Calculated properties

With HSE06+D3, we obtain for alpha-GaN a formation enthalpy of -0.66 eV/atom. Experiment gives it a formation enthalpy of -37.7 kcal/mol (standard heat of formation extracted from N2 equilibrium pressure curve, equilibrium N2 pressure).

With DFT-r2SCAN, we obtain for the (0001) face of hexagonal Zr<sub>2</sub>CdC (P6<sub>3</sub>/mmc) an E<sub>ads</sub>(F) from r2SCAN of -3.33 eV.

Calculations on the (31-1) face of monoclinic NaHf<sub>3</sub>N<sub>4</sub> (C2/m) with DFT-r2SCAN yield a work function Φ of 2.04 eV.

Calculations on a fluorine interstitial defect in orthorhombic NbW<sub>5</sub> (Cmmm) with DFT-r2SCAN yield a binding energy E<sub>b</sub> of one inserted F atom of -1.90 eV, a V(host + one F atom) − V(host) of 11.7 Å³ and a Δμ<sub>tot</sub> of the cell upon incorporation of a single F atom of 0.00 μ_B.